PET-MAD, harmonic, on a structure that the potential relaxed and DFT didn't predicts that BaNiTe$_{3}$ (space group P2$_{1}$/m) has a frequency of the softest zone-centre optic mode with a machine-learning interatomic potential (negative when imaginary) of 4 1/cm, a highest Γ-point phonon frequency without LO-TO splitting (machine-learning potential) of 230 1/cm, a lowest phonon frequency at cell-doubling wavevectors from a machine-learning potential (negative if imaginary) of 3 1/cm, a largest imaginary phonon frequency from a machine-learning potential (given as negative, 0 if none) of 0 1/cm, a maximum phonon frequency (machine-learning potential) of 230 1/cm and an average vibrational frequency calculated with a machine-learned force field of 109 1/cm.

derived from the RPA on the spins' coupling (on r2SCAN+U's orbitals) gives MgV$_{3}$Si$_{2}$O$_{8}$ (space group Cmcm) a ΔE$_{RPA}$ = E(FM) − E(lowest antiparallel order) of 277 meV per magnetic atom.

r2SCAN+rVV10 predicts that Sn2IrO6 (space group Pbcn) has a max. atomic moment of 0.41 μ_B, a μ_0M_s of 0.00 T and an E(lowest non-FM order) − E(FM) of -16 meV per magnetic atom.

HSE06 gives Cr$_{2}$Ge$_{3}$O$_{10}$ (space group Cm) a calculated smallest direct band-gap energy E$_{g}$,dir of 1.43 eV.

r²SCAN predicts that Ta$_{3}$WMo (space group C2/m) has a net magnetization of 0.00 μB/atom.

r²SCAN predicts that SrPtAs$_{2}$O$_{5}$ (space group Pnma) has a calculated smallest direct band-gap energy E$_{g}$,dir of 2.88 eV.

the RPA on the bulk modulus (on r2SCAN's orbitals) predicts that Ti$_{6}$CN (space group P$\bar{3}$1c) has a random phase approximation (RPA) bulk modulus B of 154 GPa.

r²SCAN predicts that YbSiN2 (space group P21/c) has a bulk elastic modulus of 129 GPa.

r²SCAN predicts that the (10$\bar{1}$3) facet of Ti$_{3}$MoMn$_{6}$Al$_{2}$ (space group P3m1) has a surface energy of 2.17 J/m².

r²SCAN predicts that Zr$_{2}$TiMo$_{5}$N$_{3}$ (space group P4/mmm) has a formation energy of -1.02 eV/atom.

r²SCAN gives Ti$_{3}$Ru$_{3}$OsSb$_{2}$ (space group R3m) a formation energy of -0.64 eV/atom.

r²SCAN predicts that MgBeO$_{2}$ (space group P6$_{3}$mc) has a calculated bandgap of 5.29 eV.

r²SCAN gives NaHg$_{2}$O$_{2}$ (space group P$\bar{1}$) a bulk elastic modulus of 35 GPa.

r²SCAN gives TiTcO$_{4}$ (space group C2/m) a bulk elastic modulus of 224 GPa.

r2SCAN+rVV10 predicts that CoGaSb2 (space group Pm, no. 6) has a V/N of 22.7 Å^3/atom.

r2SCAN+rVV10 predicts that AlSiNSeF$_{2}$ (space group Cc) has a ρ of 3.45 g/cm^3, an E$_{compound}$ − E$_{competing}$ phases of 95 meV per atom and a cohesive energy of 5.21 eV/atom.